Compound & Space group & System & Theory & Remark & Substitution energy [eV] \\
\hline
As2 Sb1 Sn4 & I-42m & cadmium atom occupying an antimony lattice site (CdSb), 1 of 5 replaced & mBEEF & doubtful: it includes the strain energy of another functional's geometry & -0.17 \\
Pt2 Si1 & P31m & niobium atom occupying a platinum lattice site (NbPt) (4-fold site), 1 of 18 replaced & r²SCAN & doubtful: a reported test of magnetic order or of stability may not show what is said of it & 1.37 \\
Hf8C4N3 & C2/m & Zr substituting for Hf (next to 4 C and 1 N), 1 in 16 & SevenNet-l3i5 (machine-learned potential) & - & 0.26 \\
Al3 Co1 Cu1 Ni1 & P4mm & gold atom occupying a nickel lattice site (AuNi), 1 of 4 replaced & GGA-PBEsol & - & 1.04 \\